Simulation summary

Au3Ag (Cmmm)
functional: DFT (LDA)
remark: doubtful
electronic density of states near the Fermi level (within about 0.4 eV): 0.267 states/eV per atom